Pb2Se3 [R-3c] (+0.5% biaxial strain in the (0001) plane) was studied in DFT (LDA), where its electronic density of states near the Fermi level (within about 0.2 eV) equals 0.872 states/eV per atom.

Within r²SCAN+rVV10, the Al-W-Co compound Al₅WCo₄ [P4/mmm, #123] is found to have an electronic density of states near the Fermi level (within about 0.2 eV) of 0.555 states/eV per atom.

Within DFT (PBEsol), the Cr-Mn-Pt compound CrMnPt₆ [P4/mmm, #123] is found to have an electronic density of states near the Fermi level (within about 0.2 eV) of 1.132 states/eV per atom, a spin polarization near the Fermi level of 50.41 % and a largest local magnetic moment (spin contribution) of 3.714 μB.

the Ti-Ni-Ag compound Ti₄NiAg [P4/mmm, #123] (+2% (110) biaxial strain, out-of-plane dimension fixed) was studied in r²SCAN+rVV10, where its electronic density of states near the Fermi level (within about 0.2 eV) equals 0.700 states/eV per atom, its strain energy equals 11.17 meV atom⁻¹ and its avg. in-plane stress (+ = tension) equals 5.367 GPa.

Within MVS, Sc5Pt4Sn [P4/mmm] (+2.4% uniaxial strain along [100], other dimensions held) is found to have an electronic density of states near the Fermi level (within about 0.2 eV) of 0.593 states/eV per atom.

Within AM05, the Ir-Ti compound IrTi₇ [P2/m, #10] is found to have an electronic density of states near the Fermi level (within about 0.2 eV) of 1.620 states/eV per atom.

hafnium vanadium boride (Hf₂VB₆) [P6/mmm, #191] was studied in DFT (PBEsol), where its electronic density of states near the Fermi level (within about 0.2 eV) equals 0.341 states/eV per atom, its isotropic shear modulus μ (Hill approximation) equals 229.8 GPa, its modulus of elasticity (Hill average) equals 536.3 GPa, its stiffness matrix element C11 equals 611.2 GPa, its stiffness matrix element C12 equals 84.47 GPa and its stiffness matrix element C13 equals 152.1 GPa.

the Al-Pb compound Al₈Pb [I4/mmm, #139] (cell parameters taken from Al₈Ge) was studied in DFT (r2SCAN), where its electronic density of states near the Fermi level (within about 0.2 eV) equals 0.383 states/eV per atom.

the Y-Ti-Pt compound YTiPt₆ [P4/mmm, #123] (sheared by +2.25% between the [110] and [001] axes) was studied in DFT (r2SCAN), where its electronic density of states near the Fermi level (within about 0.2 eV) equals 0.460 states/eV per atom, its strain energy equals 2.814 meV atom⁻¹ and its σ_shear equals 2.483 GPa.

Within DFT (PBEsol), MnP-type NiGe is found to have an electronic density of states near the Fermi level (within about 0.2 eV) of 0.274 states/eV per atom.

Sn₆SiC [P3m1, #156] was studied in hybrid DFT (HSE06), where its electronic density of states near the Fermi level (within about 0.2 eV) equals 0.167 states/eV per atom.

Within DFT (PBEsol), MgTiAg4 [Cmmm] (+1.5% uniaxial strain along [100]) is found to have an electronic density of states near the Fermi level (within about 0.2 eV) of 0.491 states/eV per atom, a strain energy of 2.042 meV atom⁻¹ and a stress along the uniaxial loading direction (positive for tension) of 2.454 GPa.